DFT results

a-InGaZnO4 at a low density of 5.24 g/cm³, In atom (bonded to 4 O; 2.98 Å from the defect) at an O vacancy (charge +2; the missing O was bonded to 1 In and 2 Ga; nearest metals Ga at 1.9 Å, Ga at 2.0 Å, In at 2.6 Å, In at 3.0 Å and Zn at 3.5 Å) by HSE06 on r2SCAN geometries (remark: such values missed their lab check, which had only other elements; a learned potential made the glass) => ¹¹⁵In NQCC (C_Q) -172 MHz